Al2PtNiCo3Ti3 (space group #8) by r2SCAN meta-GGA -> mean distance from Pt to its 13 nearest neighbours 2.763 Å, mean distance from Ni to its 13 nearest neighbours 2.729 Å